{"formula": "NiVO4", "sg": "C2/m", "case": "(001) surface, 12.0 Å film", "xc": "r2SCAN+rVV10", "electronic DOS in a window of about ±0.2 eV centered on the Fermi energy [states/eV per atom]": 0.178, "degree of spin polarisation around EF [%]": 86.77, "largest single-site spin moment (m_max) [μ_B]": 0.972}
{"formula": "MgZr3", "sg": "Pmmn, #59", "case": "(0 0 1)-oriented surface, t_film = 11.0 Å", "xc": "MS-B86bl", "electronic DOS in a window of about ±0.2 eV centered on the Fermi energy [states/eV per atom]": 0.970}
{"formula": "Pt5Ni4Cu", "sg": "P4/mmm, #123", "case": "(1 1 0)-oriented surface, t_film = 7.6 Å", "xc": "DFT (PBEsol)", "electronic DOS in a window of about ±0.2 eV centered on the Fermi energy [states/eV per atom]": 1.535, "degree of spin polarisation around EF [%]": -45.95, "largest single-site spin moment (m_max) [μ_B]": 0.767}
{"formula": "TiMo2", "case": "(110)-oriented film, t ≈ 11 Å, outermost Ti atoms replaced with Nb", "xc": "HSE12s+SOC", "remark": "doubtful", "electronic DOS in a window of about ±0.2 eV centered on the Fermi energy [states/eV per atom]": 0.621}
{"formula": "YRhIn", "sg": "P-62m", "case": "(10-10) surface, 19.2 Å film", "xc": "r2SCAN meta-GGA", "electronic DOS in a window of about ±0.2 eV centered on the Fermi energy [states/eV per atom]": 0.617}
{"formula": "Zr2ZnIn", "case": "(100)-oriented film, ~11 Å thick ({110} of the parent tetragonal lattice)", "xc": "HSE03", "electronic DOS in a window of about ±0.2 eV centered on the Fermi energy [states/eV per atom]": 0.837}
{"formula": "HfZrVS6", "sg": "P312", "case": "sheet, 2 layers", "xc": "r2SCAN+D3(BJ)", "electronic DOS in a window of about ±0.2 eV centered on the Fermi energy [states/eV per atom]": 0.358, "degree of spin polarisation around EF [%]": 99.31, "largest single-site spin moment (m_max) [μ_B]": 1.195}
{"formula": "NaFeH3", "sg": "P6_3/mmc, #194", "xc": "r2SCAN-L", "electronic DOS in a window of about ±0.2 eV centered on the Fermi energy [states/eV per atom]": 0.423, "degree of spin polarisation around EF [%]": -65.26, "largest single-site spin moment (m_max) [μ_B]": 1.820}
{"formula": "ordered In0.5Ga0.5As", "sg": "R-3m, #166", "case": "(11-20)-oriented surface, t_film = 9.6 Å", "xc": "HSE06 hybrid DFT", "electronic DOS in a window of about ±0.2 eV centered on the Fermi energy [states/eV per atom]": 0.128}
{"formula": "Nb5Sn", "sg": "Cmmm", "case": "(100) surface, 6.9 Å film", "xc": "AM05", "electronic DOS in a window of about ±0.2 eV centered on the Fermi energy [states/eV per atom]": 1.096}
{"formula": "CoNi", "sg": "P-3m1, #164", "case": "(10-11)-oriented surface, t_film = 6.2 Å", "xc": "r2SCAN meta-GGA", "electronic DOS in a window of about ±0.2 eV centered on the Fermi energy [states/eV per atom]": 1.102, "degree of spin polarisation around EF [%]": -75.35, "largest single-site spin moment (m_max) [μ_B]": 2.058}
{"formula": "ScRu2CoGa4", "sg": "R-3m, #166", "xc": "HSE06 hybrid DFT", "electronic DOS in a window of about ±0.2 eV centered on the Fermi energy [states/eV per atom]": 0.234}